First-principles data

1. vapor-phase oxidative addition (OA) step Ru(C6H6) + SiH2Cl2 → Ru(SiH2Cl)(C6H6)Cl: ωB97X-D3(BJ) Si–Cl distance in the product (broken bond) 3.04 Å, Mayer's bond order for the ruptured silicon-chlorine bond in the reaction product 0.06, distance between the newly bonded Ru and Si atoms in the product 2.35 Å, MBO(Ru–Si) for the new bond in the product 0.91, distance between the newly bonded Ru and Cl atoms in the product 2.28 Å, MBO(Ru–Cl) for the new bond in the product 0.89
2. gas-phase formation of MoH(O)Cl3 and SiCl(CH3)3 from MoOCl4 and SiH(CH3)3 via ligand exchange: ωB97X-D3(BJ) Si–Cl internuclear separation for the new bond in the second-listed product 2.08 Å, Si-Cl Mayer BO (bond formed, product 2) 1.09, Hirshfeld partial charge q(Si) in the second product 0.39 e
3. gas-phase formation of SiCl4 and AlHCl2 from SiHCl3 and AlCl3 via ligand exchange: ωB97X-D3(BJ) length of the newly formed Si–Cl bond in the first product 2.02 Å, Si-Cl Mayer BO (bond formed, product 1) 1.25, Hirshfeld charge of Si in the first product 0.34 e, Al–H internuclear separation for the new bond in the second-listed product 1.56 Å, Al-H Mayer BO (bond formed, product 2) 0.96, Hirshfeld partial charge q(Al) in the second product 0.54 e
4. the transition state of the gas-phase ligand exchange SiCl4 + SiH4 → SiHCl3 + SiH3Cl, singlet path: ωB97X-D3(BJ) r(Si–Cl) for the bond being formed 2.37 Å, Si–Cl Mayer bond order (forming bond) 0.56